DFT results

According to GGA-PBEsol, Ga4C3 (#166) has a GH of 102.1 GPa, an isotropic Young's modulus in the Voigt–Reuss–Hill (VRH) scheme of 248.8 GPa, a C11 of 322.9 GPa, a C12 of 107.8 GPa and a C13 of 55.74 GPa.
According to Stillinger-Weber (force field), ordered CdSe0.5Te0.5 (#115) (+1% [100] uniaxial strain) has a V/N of 30.9 Å3/atom.
According to DFT-LDA, TaS2 (#42) has a near-Fermi-level density of states (DOS, window half-width ≈ 0.2 eV) of 0.784 states/eV per atom and an average electron speed at the Fermi level of 2.617 10⁵ m/s.
At the TASK level, B1 HfN (+1.2% [111] uniaxial strain) shows a near-Fermi-level density of states (DOS, window half-width ≈ 0.2 eV) of 0.284 states/eV per atom and an average electron speed at the Fermi level of 11.45 10⁵ m/s.
According to HSEsol+SOC, Sc4Ag2PdAl (#166) has a near-Fermi-level density of states (DOS, window half-width ≈ 0.2 eV) of 0.581 states/eV per atom.
According to DFT-LDA, CsVSe2 (#15) (collinear AFM, moments changing sign from one (010) plane to the next) has a net magnetization of 0.00 μB per atom.
According to MACE-MPA-0 (machine-learned potential), Pb2CPNIBr (#6) has an enthalpy of formation of -0.28 eV per atom.
According to PET-OMat-S (machine-learned potential), CsNiS2 (#71) has a bulk modulus K of 16 GPa.
According to r²SCAN, FrKNaBi (#164) has an enthalpy of formation of -0.50 eV per atom.
At the r²SCAN+D4+SOC level, C12H8AuN5O3 (#5) (biaxial ε∥ = +0.75%, (001) plane) shows a V/N of 11.4 Å3/atom.
According to GGA-PBEsol, ordered Sn0.25Ge0.75Se (#166) has a length of lattice vector a of 3.994 Å, a unit-cell parameter c of 39.35 Å, a mass density of 5.979 g cm⁻³ and an average nearest-neighbor distance of 2.812 Å.
According to r²SCAN, ZrIrSi (P21/m) has a near-Fermi-level density of states (DOS, window half-width ≈ 0.4 eV) of 0.515 states/eV per atom and an energy relative to the P-62m phase of 5.69 meV/atom.
According to TPSS, fluorite-type SnO2 (remark: doubtful: it includes the strain energy of another functional's geometry) has an enthalpy of formation of -1.51 eV per atom. When SnO2 (cassiterite, P42/mnm) is measured, the formation enthalpy is -581 kJ/mol (298 K).
At the MACE-MPA-0 (machine-learned potential) level, Au2Cu3NiIn2 (#38) (remark: without LO-TO splitting) shows a highest phonon wavenumber at q = 0 (without LO–TO splitting) of 177 1/cm.
At the revTPSS level, Ba3Y2MoO9 (#164) (remark: doubtful) shows an electron effective mass m* of 0.91 mₑ.
At the GGA-PBEsol level, VCoSb (#216) (uudd state) shows a net magnetization of 0.00 μB per atom. As measured, VCoSb (C1_b half-Heusler, F-43m) has a saturation moment per atom of 0.06 μB.
According to GGA-PBEsol, TaMoCo4Al2 (#123) ((001)-plane biaxial strain: +1.5%, cell clamped out of plane) has an average nearest-neighbor distance of 2.554 Å, a shortest Mo–neighbor distance in the first coordination shell of 2.549 Å and a distance from molybdenum to the furthest atom in its first coordination sphere of 2.549 Å.
At the HSE level, ordered MgAs0.5P3.5 (#1) shows a theoretical energy gap of 1.09 eV.
At the DFT-LDA level, Ti6Bi2P (#189) shows a near-Fermi-level density of states (DOS, window half-width ≈ 0.2 eV) of 1.028 states/eV per atom.
At the r²SCAN+D3(BJ) level, C10H8N2 (#14) (pressure: 1.5 GPa) shows an electron effective mass m* of 3.53 mₑ.
At the r²SCAN level, Ru3Ni (Pmm2) (-1.5% biaxial strain in the (001) plane) shows a theoretical energy gap of 0.00 eV.
According to GGA-PBEsol, Pt3Se (#63) (pressure: 12 GPa) has a theoretical energy gap of 0.00 eV.
At the DFT-LDA level, La2Au6Al (#164) shows a V/N of 20.6 Å3/atom.
At the r²SCAN+D4 level, C4H4N6Te5 (P21/c) shows a hole effective mass mh* harmonically averaged over directions of 2.244 mₑ.